Calculated properties

Task: estimate the PBEsol on HSE06 geometries result for a titanium dopant on an aluminum site neighboring a zirconium dopant on an aluminum site in w-AlN (charge +1, spin 1/2, about Cs symmetry, nucleus: Al with 4 N at 1.88 to 1.93 Å, 3.0 Å from the atom with the most spin).
Answer: ²⁷Al quadrupolar coupling constant 4.45 MHz and spin density integrated over the atom's Voronoi cell 0.010 electrons

Task: estimate the PBEsol on HSE06 geometries result for a chromium dopant on an aluminum site in corundum (Al2O3) (charge +1, spin 1, about C1 symmetry, nucleus: Al with 6 O at 1.85 to 1.96 Å, 3.26 Å from the atom with the most spin, mean of 2 alike).
Answer: ²⁷Al quadrupolar coupling constant -1.62 MHz and spin density integrated over the atom's Voronoi cell 0.004 electrons